Q: What does DFT-HSE06 give for SrHOBr (P6$_{3}$mc)?
A: The volume is 20.4 Å³/atom.

Task: estimate the DFT-PBEsol result for ordered K$_{0.5}$Rb$_{0.5}$O (Imm2) (remark: without LO-TO splitting).
Answer: highest zone-center phonon 845 cm-1

Q: What does TASK give for VAg$_{3}$Se$_{4}$ (P$\bar{4}$3m)?
A: The calculated smallest direct gap is 1.008 eV.

Task: estimate the DFT-HSE06 result for Ga$_{2}$CoSe$_{4}$ (I$\bar{4}$2m) ((001) plane strained biaxially by +1.5%, remaining dimensions unchanged).
Answer: magnetic moment 0.00 μB/atom

Q: What does r2SCAN+SOC give for Hg$_{3}$Se$_{2}$Te (P3m1)?
A: The formation energy is -0.25 eV/atom.

Task: estimate the BEEF-vdW result for CdCa$_{3}$F$_{8}$ (Pm$\bar{3}$m).
Answer: volume 14.3 Å³/atom

Q: What does DFT-HSE06 give for NaSbO$_{2}$ (sodium antimonite) (C2/c)?
A: The calculated band gap is 2.33 eV.

Q: What does BEEF-vdW give for GaRhIrSc (F$\bar{4}$3m) (in the unit cell of ScIrCoGa)?
A: The calculated band gap is 0.00 eV.